Calculated properties

PBEsol+SOC run on V4FeW3 (space group Im-3m) finished: density of states within about 0.4 eV of the Fermi level = 0.675 states/eV per atom
DFT (PBEsol) run on Ta2Ni4Al3Ge3 (space group I4/mmm, No. 139) finished: density of states within about 0.4 eV of the Fermi level = 0.338 states/eV per atom, highest zone-centre vibration of the computed cell = 324.3 cm⁻¹, energy of mixing from TaNi2Al3 and TaNi2Ge3 in the P4/mmm structure = -25.61 meV/atom
r²SCAN+rVV10 run on TiNb5Al2C4 (space group P3m1, No. 156) finished: density of states within about 0.4 eV of the Fermi level = 0.301 states/eV per atom
PBEsol+SOC run on Fe3Pt2Pd (space group P4/mmm, No. 123) finished: density of states within about 0.4 eV of the Fermi level = 0.817 states/eV per atom, largest spin moment on one atom = 2.941 μB, largest orbital moment on one atom, in size = 0.069 μB
DFT (PBEsol) run on V2MoCr (space group Immm, No. 71) finished: density of states within about 0.4 eV of the Fermi level = 0.931 states/eV per atom
r²SCAN+SOC run on chromium dioxide (space group Pa-3, No. 205) finished: density of states within about 0.4 eV of the Fermi level = 0.222 states/eV per atom, largest spin moment on one atom = 2.500 μB, largest orbital moment on one atom, in size = 0.024 μB
DFT (PBEsol) run on Nb3GaC2 (space group P6_3/mmc, No. 194) finished: density of states within about 0.4 eV of the Fermi level = 0.303 states/eV per atom, shear modulus (Hill average) = 143.3 GPa, Young's modulus (Hill average) = 353.6 GPa, elastic constant C11 = 415.0 GPa, elastic constant C12 = 116.8 GPa, elastic constant C13 = 143.5 GPa
HISS run on Hf2AlN (space group C2/m, No. 12) finished: density of states within about 0.4 eV of the Fermi level = 0.290 states/eV per atom
r2SCAN meta-GGA run on CrRh4CuGa2 (space group P4/mmm), at 5 GPa finished: density of states within about 0.4 eV of the Fermi level = 0.479 states/eV per atom, highest zone-centre vibration of the computed cell = 289.4 cm⁻¹, largest spin moment on one atom = 2.651 μB
vdW-DF-C09 run on MnPtO4 (space group I4_1md, No. 109) (remark: not the ground state) finished: density of states within about 0.4 eV of the Fermi level = 0.400 states/eV per atom, spin polarisation near the Fermi level = 28.33 %, largest spin moment on one atom = 2.442 μB
r2SCAN meta-GGA run on MgAgS2O6 (space group C2/m, No. 12) finished: density of states within about 0.4 eV of the Fermi level = 0.251 states/eV per atom, highest zone-centre vibration of the computed cell = 1116 cm⁻¹
AM05 run on YCoIn2 (space group Cmcm) finished: density of states within about 0.4 eV of the Fermi level = 0.843 states/eV per atom
r²SCAN+D3(BJ)+SOC run on Hf3STe4Se (space group P1, No. 1) finished: density of states within about 0.4 eV of the Fermi level = 0.151 states/eV per atom
DFT (PBEsol) run on LaY3Se4 (space group Pm-3m) finished: density of states within about 0.4 eV of the Fermi level = 0.496 states/eV per atom, highest zone-centre vibration of the computed cell = 226.3 cm⁻¹, energy of mixing from LaSe and YSe in the Fm-3m structure = 30.54 meV/atom
DFT (PBEsol) run on Ag4Au2In (space group Cm, No. 8) finished: density of states within about 0.4 eV of the Fermi level = 0.276 states/eV per atom, shear modulus (Hill average) = 29.01 GPa, Young's modulus (Hill average) = 80.72 GPa, highest zone-centre vibration of the computed cell = 152.1 cm⁻¹, energy of mixing from Ag6In and Au6In in the C2/m structure = -41.33 meV/atom, Poisson's ratio (Hill average) = 0.392
MGGAC run on BeCdSn2Sb2As2 (space group Fmm2, No. 42) finished: density of states within about 0.4 eV of the Fermi level = 0.042 states/eV per atom
PBEsol+SOC run on AgMn2AlO4 (space group I-42m, No. 121) (remark: not the ground state) finished: density of states within about 0.4 eV of the Fermi level = 0.332 states/eV per atom, largest spin moment on one atom = 4.366 μB, largest orbital moment on one atom, in size = 0.007 μB
HSE06 hybrid DFT run on RbRuO3 (space group R-3m, No. 166) finished: density of states within about 0.4 eV of the Fermi level = 0.298 states/eV per atom
DFT (PBEsol) run on Cu2AgSbTe4 (space group C2/m, No. 12) finished: density of states within about 0.4 eV of the Fermi level = 0.392 states/eV per atom, highest zone-centre vibration of the computed cell = 213.9 cm⁻¹
DFT (PBEsol) run on Mg3CdPt4In4 (space group P-43m, No. 215) finished: density of states within about 0.4 eV of the Fermi level = 0.427 states/eV per atom, shear modulus (Hill average) = 17.12 GPa, Young's modulus (Hill average) = 48.43 GPa, highest zone-centre vibration of the computed cell = 240.3 cm⁻¹, energy of mixing from MgPtIn and CdPtIn in the F-43m structure = -1.932 meV/atom, Poisson's ratio (Hill average) = 0.414
DFT-LDA run on Be2Ge2PBi3 (space group C2, No. 5) finished: density of states within about 0.4 eV of the Fermi level = 0.099 states/eV per atom
DFT-LDA run on La2Pt2Cd (space group C2/m, No. 12) finished: density of states within about 0.4 eV of the Fermi level = 0.701 states/eV per atom
SCAN run on ZrTa2AlC2 (space group P6_3mc, No. 186) finished: density of states within about 0.4 eV of the Fermi level = 0.284 states/eV per atom
HSE06 hybrid DFT run on NaCl-type hafnium carbide finished: density of states within about 0.4 eV of the Fermi level = 0.082 states/eV per atom
HSE06 hybrid DFT run on Y4O (space group Pm-3m, No. 221) finished: density of states within about 0.4 eV of the Fermi level = 1.054 states/eV per atom, elastic constant C11 = 47.37 GPa, elastic constant C12 = 64.42 GPa, elastic constant C44 = 47.05 GPa, highest zone-centre vibration of the computed cell = 232.0 cm⁻¹
DFT (PBEsol) run on TiNb2Au9 (space group P-3m1, No. 164) (remark: doubtful: two programs disagree under PBEsol) finished: density of states within about 0.4 eV of the Fermi level = 1.250 states/eV per atom, largest spin moment on one atom = 1.360 μB
r2SCAN meta-GGA run on Mn6GaSn2Si3 (space group Cmmm, No. 65), 4 GPa finished: density of states within about 0.4 eV of the Fermi level = 0.747 states/eV per atom, spin polarisation near the Fermi level = -38.28 %, largest spin moment on one atom = 1.968 μB
rev-vdW-DF2 run on PtPdTe3Se (space group Cm, No. 8) finished: density of states within about 0.4 eV of the Fermi level = 0.459 states/eV per atom
DFT (PBEsol) run on Cr5Mn (space group Cmmm) (remark: doubtful: two programs disagree under PBEsol) finished: density of states within about 0.4 eV of the Fermi level = 1.013 states/eV per atom, largest spin moment on one atom = 0.517 μB
HSE06 hybrid DFT run on Ti3RuZn2 (space group P4/mmm, No. 123) finished: density of states within about 0.4 eV of the Fermi level = 0.355 states/eV per atom
HSE06 hybrid DFT run on Zr2VMn (space group R-3m, No. 166), lattice fixed to that of Zr2VW finished: density of states within about 0.4 eV of the Fermi level = 0.624 states/eV per atom, spin polarisation near the Fermi level = -17.82 %, largest spin moment on one atom = 4.398 μB
HSE06 hybrid DFT run on hcp cadmium (remark: doubtful: the k-mesh, or the interpolation on it, may be too coarse) finished: density of states within about 0.4 eV of the Fermi level = 0.254 states/eV per atom